Calculations on Ba3Mg2Ag4 [C2/m] with r²SCAN yield an electrons per atom (filled shells, Ba 5p) of 6.0, a band centre from the Fermi level (filled shells, Ba 5p) of -14.29 eV, an electrons per atom (filled shells, Ag 4d) of 9.9 and a band centre from the Fermi level (filled shells, Ag 4d) of -5.01 eV.
Calculations on Sc2MgZn16 [R3m] with r²SCAN yield an electrons per atom (filled shells, Sc 3d) of 2.4, a band centre from the Fermi level (filled shells, Sc 3d) of -1.56 eV, an electrons per atom (filled shells, Zn 3d) of 10 and a band centre from the Fermi level (filled shells, Zn 3d) of -7.88 eV.
Calculations on Hf2FeCoPt2Al2 [P-4m2] with r²SCAN yield an electrons per atom (filled shells, Hf 5d) of 3.1, a band centre from the Fermi level (filled shells, Hf 5d) of -3.33 eV, an electrons per atom (filled shells, Fe 3d) of 7.0, a band centre from the Fermi level (filled shells, Fe 3d) of -1.63 eV, an electrons per atom (filled shells, Co 3d) of 7.8 and a band centre from the Fermi level (filled shells, Co 3d) of -2.51 eV.
Calculations on Zr2AlSn3 [Amm2] with r²SCAN yield an electrons per atom (filled shells, Zr 4d) of 3.3, a band centre from the Fermi level (filled shells, Zr 4d) of -1.97 eV, an electrons per atom (filled shells, Al 3p) of 2.1, a band centre from the Fermi level (filled shells, Al 3p) of -3.35 eV, an electrons per atom (filled shells, Sn 5s) of 1.3 and a band centre from the Fermi level (filled shells, Sn 5s) of -7.61 eV.